Compound & Symmetry & Case & Functional & Remark & Result \\
\hline
ordered Sc2SeTe0.5S1.5 & - & 2D sheet & PBEsol & doubtful & ionization potential 5.58 eV \\
Hf2Zr2CN3 & R-3m & Sn-on-Zr substitution, 1 in 8 & rev-vdW-DF2 & - & density of states within about 0.4 eV of the Fermi level 0.273 states/eV per atom \\